First-principles data

[harmonic transition-state theory on RPBE//rev-vdW-DF2] CH2CCH2* + O* → CH2CCH* + OH* on Mo(111): log₁₀(k1/s⁻¹), forward step, per site with θ = 1 for each adsorbed reactant, T = 200 °C = 4.6, log₁₀(k1/s⁻¹), forward step, per site with θ = 1 for each adsorbed reactant, T = 300 °C = 6.1, log₁₀(k1/s⁻¹), forward step, per site with θ = 1 for each adsorbed reactant, T = 400 °C = 7.1, log10(k_rev/s⁻¹) at 300 °C, per site at unit coverages = 4.2